{"formula": "gas-phase ligand-exchange reaction BCl(CH₂CH₃)₂ + Zn(C₂H₅)₂ → B(CH₂CH₃)₃ + Zn(C₂H₅)Cl", "xc": "ωB97X-D3(BJ)", "new B–C bond length in the first product [angstrom]": 1.58, "Mayer bond order of the new B-C bond in the first product": 1.12, "B Hirshfeld charge (first product) [e]": 0.19, "interatomic distance R(Zn-Cl) of the newly created bond in the second product [angstrom]": 2.11, "Mayer bond index for the Zn-Cl bond formed in the second product": 1.02, "Hirshfeld charge on Zn in the second product [e]": 0.50}
{"formula": "HZO (HfZrO₄)", "sg": "P-1, No. 2", "case": "Pd_Zr, alloy with ordered site occupancies", "xc": "DD-RSH-CAM", "d_min(Pd–O), q = -3 [angstrom]": 2.09, "magnitude of the Pd displacement from its lattice site for defect charge -3 [angstrom]": 0.72, "d_min(Pd–O), q = -4 [angstrom]": 1.95, "magnitude of the Pd displacement from its lattice site for defect charge -4 [angstrom]": 1.26}
{"formula": "rearranged form of fluorinated hexagonal La2O3(0001), with F, after adsorbing 0.8 HF per nm²", "case": "reaction HF(g) → HF(surface, split or whole), 1.20 nm² cell", "xc": "r2SCAN+rVV10", "remark": "not checked against measurements; a rebuilt layer, which a real surface needn't reach", "mean reaction energy between zero coverage and this coverage [eV]": -1.34}
{"formula": "a-InGaZnO (In:Ga:Zn = 2:1:3)", "case": "O atom (neighbours Zn at 1.91 Å (which has 4 O), Zn at 1.93 Å (4 O), Zn at 1.96 Å (4 O); 3.11 Å from the defect) at an O vacancy (charge +2; the missing O was bonded to 2 In and 2 Zn; nearest metals Zn at 1.8 Å, In at 2.6 Å, Zn at 2.6 Å, In at 2.7 Å and In at 3.4 Å)", "xc": "LAK ΔSCF on r2SCAN geometries", "remark": "not checked against measurements; a learned potential made the glass; includes a lasting rearrangement of the glass; without the cell's charged background, about 0.2 eV higher per unit of positive charge", "O 1s chemical shift in binding energy, referenced to the average of all O sites in the defect-free film [eV]": -0.61}